Q: What does HSE06-D3(BJ)//r2SCAN+rVV10 with a CCSD(T) cluster correction give for the etch step (*O)3Si(OH) + HF(g) + HF(g) → (*O)2SiF(OH) + *OH + HF(g) (HF breaking the Si-O back bond, with a second HF as the proton's relay) on amorphous SiO2 terminated by -OSi(CH₃)₃ at 2.1 nm⁻² and -OH at 2.1 nm⁻² (surface Si with pre-reaction bonds to O of 1.60, 1.61, 1.62 and 1.65 Å, of which the 1.60 Å one breaks, lateral cell area 1.45 nm²) (remark: not checked against measurements; a better way to the gas may need less; one patch of a glass that a learned potential made; one site of one small amorphous model)?
A: The desorption energy of the gas-phase product is 0.36 eV.

Q: What does r2SCAN give for Zr-site Sr complexed with Zr-site Ta in monoclinic zirconia (charge -1, atom: Ta with 7 O at 1.91 to 2.25 Å, part of the defect)?
A: The ground-state Bader charge of Ta is 2.91 e.

Q: What does HSE06 give for substitutional C on the O site plus added H near the a-SiO2/a-InGaZnO4 heterointerface (interface model 2) (a-InGaZnO4 side of interface 1, d = 6.6 Å) (remark: one site in one model; the passivant doesn't stay bonded at the defect; this method missed its lab check)?
A: The C-13 isotropic hyperfine constant (A_iso) on the maximum-spin atom, charge state 0 is 70.7 MHz.

Q: What does G₀W₀@r2SCAN + r2SCAN+rVV10 relaxation energies give for Zn-site Pb in MgZnSe2 (P-4m2, No. 115) (alloy with ordered site occupancies) (remark: spin-orbit coupling matters here, and is left out; the host's gap may be too narrow; not converged with the cell's size; not checked against measurements)?
A: The (2+/+) thermodynamic transition level above the valence band edge is 0.70 eV and the (+/0) thermodynamic transition level above the valence band edge is 1.28 eV.